We ran PBEsol on r2SCAN+rVV10 geometries on a freestanding HfO2 membrane with (011) faces and 8 cation layers, derived from the polar oIII polymorph (Pca2_1) (polar axis c, with 3 × (O replaced by NH) on each face per 37 Å² cell) (remark: not checked against measurements) and found that its energy of the crystal that it was cut from relative to the bulk monoclinic (P21/c) phase is 60.0 meV per cation.
We ran PBEsol on Cl substituting for Si at the Σ9 (221)[1-10] symmetric tilt grain boundary in fluorite CoSi2 (one solute atom per 1.27 nm²) (remark: not checked against measurements) and found that its segregation energy from a substitutional site in bulk CoSi2 (negative if bound) (most stable site) is -0.92 eV.
When *SiHCl → *SiH + *Cl over Ru(0001) is calculated with harmonic transition-state theory on r2SCAN+rVV10//rev-vdW-DF2 (remark: the same calculation in rev-vdW-DF2 missed its lab check on barriers; the barrier may be far too high, as the path may not begin at the reactant's lowest pose), the log10 of the forward rate constant in s⁻¹ (200 °C) is 8.4, the log10 of the forward rate constant in s⁻¹ (300 °C) is 9.1, the log10 of the forward rate constant in s⁻¹ (400 °C) is 9.6 and the log10 of the backward rate constant in s⁻¹ (300 °C, per site at unit coverages) is 5.2.
When the homogeneous gas-phase protolytic reaction between WCl6 and HCOOH producing W(HCOO)Cl5 and HCl is calculated with ωB97M-V//ωB97X-D3(BJ), the Eckart tunneling factor at the highest transition state (100 °C) is 1, the Eckart tunneling factor at the highest transition state (200 °C) is 1, the Eckart tunneling factor at the highest transition state (300 °C) is 1 and the Eckart tunneling factor at the highest transition state (400 °C) is 1.
We ran r²SCAN on a vacancy of Si in beta-Si3N4 in P63/m (net spin 1 μB at charge -1 and 0 μB at charge -2) and found that its mass-weighted displacement ΔQ between the charge states (-1/-2) is 1.34 amu^½ Å and its largest displacement of an atom between the charge states (-1/-2) is 0.23 Å.
When a Zn atom (bonded to 3 O and 1 H; to 4 O without the defect; 1.67 Å from the defect) at an O vacancy holding one H (charge -1; as H on metal; the missing O was bonded to 1 Ga and 2 Zn; nearest metals Zn at 1.6 Å, Zn at 1.7 Å, Zn at 2.1 Å, Zn at 2.2 Å and Zn at 3.3 Å) in amorphous mixed oxide of indium, gallium and zinc in the atomic proportions 1:1:4 is calculated with LAK on r2SCAN geometries (remark: such values missed their lab check; a learned potential made the glass; it may ionize in a larger cell; metals trap two of the electrons, and in HSE06 such forms are almost never as stable as charge +1; includes a lasting rearrangement of the glass), the quadrupole coupling C_Q of ⁶⁷Zn is 42.7 MHz.
We ran r2SCAN + one-dimensional multiphonon theory with HSE06 coupling on a copper dopant on a hafnium site in HfZrO4 (hafnium zirconium oxide) in Pc (net spin 2 μB at charge -1 and 1 μB at charge -2) (remark: the host also self-traps holes; from an extrapolated curve; near or past the s-wave limit, so it only shows fast capture; such values missed their lab check badly, and real capture can be far faster) and found that its direct multiphonon capture cross-section at 300 K (hole capture at charge -2) is 4.5e-14 cm².
We ran binary-encounter-Bethe (BEB) theory on Hartree-Fock orbitals with an ωB97M-V threshold on gaseous SiH3 (name: silyl radical) (remark: not checked against measurements) and found that its total electron-impact ionization cross section at 10 eV is 0.198 Å², its total electron-impact ionization cross section at 12 eV is 0.493 Å², its total electron-impact ionization cross section at 15 eV is 1.16 Å², its total electron-impact ionization cross section at 20 eV is 2.39 Å², its total electron-impact ionization cross section at 30 eV is 3.99 Å² and its total electron-impact ionization cross section at 50 eV is 4.85 Å².